Mo3Ni (P2/m) by MACE-MPA-0 (machine-learned potential) -> lowest zone-centre optic mode frequency (negative when imaginary) 55.23 cm⁻¹
HfNbO8Zr2 (P-4m2) by MACE-MPA-0 (machine-learned potential) -> lowest zone-centre optic mode frequency (negative when imaginary) -70.97 cm⁻¹